DFT results

We ran optB88-vdW//r2SCAN+rVV10 on the reaction [CH3S]* + HfCl4 → Cl* + [CH3S]HfCl3 at a full inhibitor layer of methanethiol (bound by MeSH + OH* → CH3S* + H2O; 3.3 per nm²), less one molecule per cell, on amorphous HfO2 with 6.7 OH per nm² (1.19 nm² cell) (remark: not checked against measurements; one patch of a glass that a learned potential made) and found that its reaction energy including product desorption, relative to the separated reactants is 0.13 eV.